Simulation summary

Compound	System	Functional	Remark	Reactive adsorption energy from the gas (negative if exothermic) [eV]
Zr(NMe2)4 adsorbed on hydroxylated monoclinic HfO2(-111), with 2.3 terminal OH, 2.3 bridging OH and 2.3 H2O per nm²	coverage 0.76 per nm², reacted: ZrC8H26N4 (with H2 from the surface, on O)	RPBE-D3//r2SCAN+rVV10	not checked against measurements; other products may be lower	-2.00